revTPSS gives Ba2Al9 in Cmcm a net moment of 0.00 μB per atom.
hybrid DFT (HSE06) gives Cs2Cu2ThS4 in Pbam a net moment of 0.00 μB per atom.
r2SCAN+rVV10 predicts that LiMg2GaTe4 in I-4 has a net moment of 0.00 μB per atom.
DFT (r2SCAN) gives ordered Ge0.7Si0.3O2 in Cmmm a net moment of 0.00 μB per atom.
DFT (r2SCAN) gives CaMo4Ru45Os6 in P-6m2 a net moment of 0.00 μB per atom.
r2SCAN+rVV10 predicts that GdVAs30Te16Se32 in Cm (remark: the magnetic order is undecided) has a net moment of 0.06 μB per atom.
DFT (r2SCAN) predicts that RhCu9Al8 in P-3m1 has a net moment of 0.00 μB per atom.
DFT (r2SCAN) gives Sr2ThO4 in Pbam a net moment of 0.00 μB per atom.
r2SCAN+rVV10 gives Ta7Se2S in Cm a net moment of 0.00 μB per atom.
DFT (r2SCAN) predicts that calcite-type CdCO3 has a net moment of 0.00 μB per atom.
r2SCAN+U gives Fe2TiO4 in C2/m a net moment of 1.14 μB per atom. Experimentally, Fe2TiO4 (ulvöspinel, Fd-3m) has a saturation moment per atom of 0.029 μB (in a saturating field, approximate; weak net moment of a nominal antiferromagnet).
hybrid DFT (HSE06) gives Sc2V3O6 in C2/m a net moment of 0.00 μB per atom.
DFT (r2SCAN) gives Ba7Ga6C36 in P-62m a net moment of 0.00 μB per atom.
DFT (r2SCAN) gives beta-TeO3 a net moment of 0.00 μB per atom.
r2SCAN+U gives AgFe(CO3)(SeO3) in R3 a net moment of 0.00 μB per atom.
r2SCAN+rVV10 gives RbLiY2Ge2S6 in P2_1/m a net moment of 0.00 μB per atom.
DFT (r2SCAN) predicts that ScFe in Pm-3m has a net moment of 0.74 μB per atom.
DFT (r2SCAN) predicts that HgCdIn6Ge6Sb2O28 in R-3m has a net moment of 0.00 μB per atom.
DFT (r2SCAN) gives Ir2Si in P4/nmm a net moment of 0.00 μB per atom.
hybrid DFT (HSE06) gives Ba3AlTa2NbO12 in C2/m a net moment of 0.00 μB per atom.
r2SCAN+rVV10 gives Mo2SiS6 in Aem2 a net moment of 0.00 μB per atom.
DFT (r2SCAN) predicts that Ba3Th20P24 in P-3m1 has a net moment of 0.00 μB per atom.
DFT (r2SCAN) predicts that Bi6CdO4(PO4)4 in P-1 has a net moment of 0.00 μB per atom.
hybrid DFT (HSE06) gives Bi12Ga11BO48 in Cmmm a net moment of 0.00 μB per atom.
hybrid DFT (HSE06) gives Y4Zr3N8 in P4_132 a net moment of 0.00 μB per atom.
r2SCAN+rVV10 gives Tc3As7 in Im-3m a net moment of 0.00 μB per atom.
hybrid DFT (HSE06) gives Li2SrSiO4 in P3_121 a net moment of 0.00 μB per atom.
DFT (r2SCAN) predicts that Mg2V4B10F in C2/m has a net moment of 0.00 μB per atom.
PBE0 predicts that pyrochlore Y2Ge2O7 in Fd-3m has a net moment of 0.00 μB per atom.
DFT (r2SCAN) gives Ga8Al7Ge2SiAs14 in Fmm2 a net moment of 0.00 μB per atom.
hybrid DFT (HSE06) gives BiSc(BO3)2 in R-3 a net moment of 0.00 μB per atom.
DFT (PBEsol) gives La4NiBi2 in I-42d a net moment of 0.00 μB per atom.